Calculated properties

[r²SCAN] gallium zinc oxide (amorphous, 2 Ga per 1 Zn), Ga atom (bonded to 4 O; 2.62 Å from the defect) at interstitial H (charge +1; as a hydroxyl; nearest metals Ga at 2.4 Å, Ga at 2.5 Å, Zn at 2.5 Å, Ga at 2.6 Å and Ga at 3.4 Å) (remark: such values missed their lab check; a learned potential made the glass; includes a lasting rearrangement of the glass): ⁷¹Ga quadrupolar coupling constant C_Q = -19.4 MHz, ηQ = 0.89
[TASK on r2SCAN geometries] heavily doped InP (F-43m) with 3.12% substitution of In by Mn ([Mn] = 6.1×10²⁰ cm⁻³), periodic array of neutral dopants, at the undoped r2SCAN+rVV10 lattice, site symmetry -43m, no spin-orbit coupling (remark: the same calculation in HSE06 missed its lab check): energy upshift ΔE of the fundamental absorption edge = 0.136 eV, m*h,opt = 0.547 m₀, bare plasma frequency ωp = 1.24 eV
[HSE06-D3(BJ)//r2SCAN+rVV10] hydroxylated α-cristobalite SiO₂(101) (single silanols, 4.9 OH/nm²), reaction O-H* + AlH3(NEtMe2) → O-AlH2(NEtMe2)* + H2 (first ligand exchange), 1.63 nm² cell (remark: r2SCAN+rVV10 missed its lab check on barriers): ΔE‡ relative to the adsorbed reactants = 0.51 eV, ΔE‡ relative to separated reactants = -0.45 eV, reverse energy barrier from the product state before desorption = 1.81 eV
[B2GP-PLYP-D3(BJ)//ωB97X-D3(BJ)] gas-phase dissociative ionization e⁻ + La(SiMe3)Cl2 → La(SiMe3)Cl⁺ (rearranged) + Cl + 2 e⁻ (remark: not checked against measurements): thermochemical threshold at 0 K = 10.63 eV
[GGA-PBEsol] Rh (space group Fm-3m), (11 9 -1) surface, unreconstructed, vicinal to (110) (remark: not checked against measurements): work function φ = 4.7 eV
[RPBE on rescaled r2SCAN geometries] TiSi₂ (titanium disilicide) (space group Cmcm), unsupported 1.58-nm-thick nanosheet with (010) faces, made, 11 atomic layers, both faces Si-terminated and cut 1.99 Å above the next Ti layer, 300 K, current along [001] (remark: not checked against measurements): ballistic-limit G/W = 10.8 G₀/nm, ballistic conductance normalised to cross-sectional area = 0.524 ×10¹⁵ S/m², ratio of ballistic conductance per cross-sectional area to that of the bulk = 1.43, electrical conductivity normalized to the bulk value for the same constant relaxation time = 1.40
[r²SCAN] sapphire (aluminium oxide), Y–La defect pair (Y_Al–La_Al), in its lowest form at each charge (remark: the supercell may bias an open shell's anisotropy; not checked against measurements): change in formation energy per unit tensile biaxial strain in the (001) plane for charge state +2 with the Fermi level at the valence band maximum = -841 meV/%, strain derivative of the defect formation energy for uniaxial stress along [100] (tensile strain positive), charge state +2, EF at the VBM, minimum over defect orientations = -318 meV/%, formation energy change per unit tensile strain under [100] uniaxial stress, highest value over orientations, q = +2, EF at the valence band maximum = -273 meV/%
[rev-vdW-DF2] bare β-Ga2O3(010), ordered monolayer of the phosphonic acid C4H11O3P (R-PO(OH)2 → RPO3H* + H*, R = butyl, H* on a surface anion) (remark: this kind of calculation missed its lab check; at one density or more, protons moved, so the layer isn't quite the equation's product; at one density or more, includes a rearrangement of the surface): grafting density σ with minimum energy per molecule (σ = 1.46, 2.91 or 4.37) = 1.46 molecules/nm²